At the r2SCAN+U level, ZnIn2VO6 (space group P1) shows a root mean square displacement (RMSD) of V along the crystallographic a axis at 298 K of 0.066 Å, a u_rms(V) along b at 298 K of 0.062 Å, a u_rms of V along c at 298 K of 0.067 Å, a root mean square displacement (RMSD) of O along the crystallographic a axis at 298 K of 0.075 Å, a u_rms(O) along b at 298 K of 0.077 Å and a u_rms of O along c at 298 K of 0.082 Å.
At the r2SCAN+rVV10 level, orthorhombic CaY₂Se₄ (space group Imma) shows a root mean square displacement (RMSD) of Ca along the crystallographic a axis at 298 K of 0.094 Å, a u_rms(Ca) along b at 298 K of 0.102 Å, a u_rms of Ca along c at 298 K of 0.102 Å, a root mean square displacement (RMSD) of Y along the crystallographic a axis at 298 K of 0.086 Å, a u_rms(Y) along b at 298 K of 0.097 Å and a u_rms of Y along c at 298 K of 0.090 Å.
At the r²SCAN level, monoclinic La₂GeS₅ (space group P2₁/c) shows a root mean square displacement (RMSD) of La along the crystallographic a axis at 298 K of 0.093 Å, a u_rms(La) along b at 298 K of 0.091 Å, a u_rms of La along c at 298 K of 0.096 Å, a root mean square displacement (RMSD) of Ge along the crystallographic a axis at 298 K of 0.091 Å, a u_rms(Ge) along b at 298 K of 0.086 Å and a u_rms of Ge along c at 298 K of 0.092 Å.
At the r2SCAN+rVV10 level, monoclinic Ag(C₄H₄N₂)(NO₂) (space group C2/c) shows a root mean square displacement (RMSD) of H along the crystallographic a axis at 298 K of 0.227 Å, a u_rms(H) along b at 298 K of 0.182 Å and a u_rms of H along c at 298 K of 0.254 Å.
According to r²SCAN, orthorhombic strontium metaborate (space group Pbcn) has a root mean square displacement (RMSD) of Sr along the crystallographic a axis at 298 K of 0.081 Å, a u_rms(Sr) along b at 298 K of 0.080 Å, a u_rms of Sr along c at 298 K of 0.092 Å, a root mean square displacement (RMSD) of B along the crystallographic a axis at 298 K of 0.076 Å, a u_rms(B) along b at 298 K of 0.071 Å and a u_rms of B along c at 298 K of 0.120 Å.
At the r²SCAN level, orthorhombic magnesium molybdate (space group Cmcm) shows a root mean square displacement (RMSD) of O along the crystallographic a axis at 298 K of 0.092 Å, a u_rms(O) along b at 298 K of 0.093 Å and a u_rms of O along c at 298 K of 0.096 Å.
At the r²SCAN level, MgGaSb (space group Pnma) shows a root mean square displacement (RMSD) of Sb along the crystallographic a axis at 298 K of 0.116 Å, a u_rms(Sb) along b at 298 K of 0.129 Å and a u_rms of Sb along c at 298 K of 0.144 Å.
According to r²SCAN, rhombohedral calcium zirconium borate (space group R3̄) has a u_rms of O along c at 298 K of 0.100 Å and a root-mean-square displacement of oxygen perpendicular to the c axis at 298 K of 0.082 Å.
According to r²SCAN, monoclinic ordered Mg₀.₅Zn₀.₅SiO₃ (space group C2/c) has a root mean square displacement (RMSD) of Mg along the crystallographic a axis at 298 K of 0.083 Å, a u_rms(Mg) along b at 298 K of 0.083 Å, a u_rms of Mg along c at 298 K of 0.069 Å, a root mean square displacement (RMSD) of Zn along the crystallographic a axis at 298 K of 0.089 Å, a u_rms(Zn) along b at 298 K of 0.084 Å and a u_rms of Zn along c at 298 K of 0.074 Å.
At the r2SCAN+rVV10 level, BaGa2Te2Se2 (space group Cccm) shows a root mean square displacement (RMSD) of Te along the crystallographic a axis at 298 K of 0.113 Å, a u_rms(Te) along b at 298 K of 0.138 Å, a u_rms of Te along c at 298 K of 0.108 Å, a root mean square displacement (RMSD) of Se along the crystallographic a axis at 298 K of 0.115 Å, a u_rms(Se) along b at 298 K of 0.117 Å and a u_rms of Se along c at 298 K of 0.127 Å.
At the r2SCAN+rVV10 level, tetragonal AcPaS₄ (space group P4/mmm) shows a u_rms of Ac along c at 298 K of 0.086 Å, a root-mean-square displacement of actinium perpendicular to the c axis at 298 K of 0.093 Å, a u_rms of Pa along c at 298 K of 0.087 Å, a root-mean-square displacement of protactinium perpendicular to the c axis at 298 K of 0.079 Å, a u_rms of S along c at 298 K of 0.094 Å and a root-mean-square displacement of sulfur perpendicular to the c axis at 298 K of 0.099 Å.
At the r²SCAN level, LiDySe2 (space group R-3m) shows a u_rms of Li along c at 298 K of 0.187 Å, a root-mean-square displacement of lithium perpendicular to the c axis at 298 K of 0.208 Å, a u_rms of Dy along c at 298 K of 0.109 Å, a root-mean-square displacement of dysprosium perpendicular to the c axis at 298 K of 0.086 Å, a u_rms of Se along c at 298 K of 0.096 Å and a root-mean-square displacement of selenium perpendicular to the c axis at 298 K of 0.093 Å.